Simulation summary

Cs4Sn2Cl4IBr3 (Amm2) / MGGAC / electron effective mass 0.30 electron masses